Formula, Space group, System, Theory, Remark, "Electron trapping cross-section at 300 K, direct multiphonon mechanism, trap charge +3 before capture [cm²]"
4H-carborundum, "P6_3mc, no. 186", "Si interstitial, overall spin moment 1 μB when the defect charge is +3, 0 μB when it is +2", r²SCAN + one-dimensional multiphonon theory with HSE06 coupling, "one charge is never the lowest (negative U); other routes probably dominate; such values missed their lab check badly, and real capture can be far faster", 5.3e-24